DFT results

[RPBE] intermetallic CaIrZn₃(100) (#129): OH adsorption energy (RPBE) = -0.85 eV, RPBE adsorption energy of Cl = -1.56 eV, RPBE adsorption energy of Cl relative to that of OH = -0.71 eV